r2SCAN+rVV10 predicts that orthorhombic antipolar Hf0.5Zr0.5O2 (space group No. 61, Pbca) containing indium on 12.5% and tantalum on 12.5% of its cation sites (stress-free, one quasi-random Hf12Zr12In4Ta4O64 cell) has an effective coordination number of Ta of 6.7, an average first-shell bond length of Ta of 2.047 Å, an effective coordination number of O of 3.4 and an average first-shell bond length of O of 2.129 Å.

r2SCAN+rVV10 gives orthorhombic HfO2 (Pbcn, nonpolar) doped with 6.25 cation% Ta and 3.12 anion% N (stress-free, one quasi-random Hf30Ta2O62N2 cell) an effective coordination number of Ta of 5.4, an average first-shell bond length of Ta of 1.993 Å, an effective coordination number of Hf of 5.8, an average first-shell bond length of Hf of 2.082 Å, an effective coordination number of O of 2.9 and an average first-shell bond length of O of 2.079 Å.

r2SCAN+rVV10 gives perovskite KTaO3 ((001) film at +1% biaxial strain, space group Amm2) (remark: not checked against measurements) an effective coordination number of Ta of 5.9, a maximum displacement of tantalum atoms from their ideal sites of 0.08 Å and a maximum displacement of oxygen atoms from their ideal sites of 0.01 Å.

r2SCAN+rVV10 gives La/Ta co-substituted Pca2₁ Hf0.5Zr0.5O2 (La on 6.25% of cation sites, Ta on 6.25% of cation sites) (stress-free, one quasi-random Hf14Zr14La2Ta2O64 cell) an effective coordination number of Ta of 6.5, an average first-shell bond length of Ta of 2.044 Å, an effective coordination number of O of 3.3 and an average first-shell bond length of O of 2.137 Å.

r2SCAN+rVV10 gives m-phase Hf0.5Zr0.5O2 (P21/c) containing lanthanum at 6.25% and tantalum at 6.25% of all cations (clamped to the polar phase's (001) plane at 0% biaxial strain, in its own lowest orientation, one quasi-random Hf14Zr14La2Ta2O64 cell) an effective coordination number of Ta of 6.5, an average first-shell bond length of Ta of 2.044 Å, an effective coordination number of O of 3.3 and an average first-shell bond length of O of 2.134 Å.